{"formula": "KCu3Te2", "sg": "C2/m", "xc": "r2SCAN + SOC", "remark": "The undoped crystal's own electrons and holes change the coefficient by 10 μV/K or more up to 10¹⁸ per cm³ at 900 K, and the second set's often at heavier doping and lower temperature too. Those values hang on the gap, and on giving electrons and holes the same relaxation time. r2SCAN usually makes a gap too narrow. HSE06 gives these bands a gap of 1.28 eV", "carrier concentration n = p in the undoped material at 600 K [per cm³]": 1.2e+16, "carrier concentration n = p in the undoped material at 900 K [per cm³]": 4.2e+17}
{"formula": "ZnSn(BO3)2", "sg": "R-3", "xc": "DFT-r2SCAN", "per-axis rms displacement of Zn atoms from equilibrium at 0 K [Å]": 0.042, "per-axis rms displacement of Sn atoms from equilibrium at 0 K [Å]": 0.030, "per-axis rms displacement of B atoms from equilibrium at 0 K [Å]": 0.050, "per-axis rms displacement of O atoms from equilibrium at 0 K [Å]": 0.052}
{"formula": "MgTiN2", "sg": "Pnma", "xc": "DFT-r2SCAN", "mean atomic volume [Å³/atom]": 11.4}
{"formula": "MgPSeS2", "sg": "C2/m", "xc": "r2SCAN+rVV10", "max. phonon frequency [cm-1]": 601, "highest longitudinal-optic mode frequency at the Brillouin zone centre [cm-1]": 594, "mean phonon frequency [cm-1]": 256, "ΘD from the first moment of the phonon DOS [K]": 491, "largest phonon band gap [cm-1]": 84, "zero-point vibrational energy (ZPVE) [meV/atom]": 47.6}